DFT results

Compound & Space group & System & Functional & Result \\
\hline
W$_{4}$P & #115 & - & r2SCAN & magnetic moment 0.00 μ_B/atom \\
B3O4F & Pca21 & - & DD-r2SCANH & computed energy band gap 13.18 eV \\
CuCrF$_{6}$ & #148 & - & r2SCAN+U & maximum on-site magnetic moment 2.18 μB; J$_{s}$ 0.13 T \\
FePdP & #62 & j: 0.41, double counting: fixed, kelvin: 600 & PBEsol+DMFT at 600 K with J = 0.41 eV and a fixed double counting & magnetic-ion contribution to the states at the poorer edge of the DMFT gap (0 if there is no gap or a wide band sets it) 0.0 % \\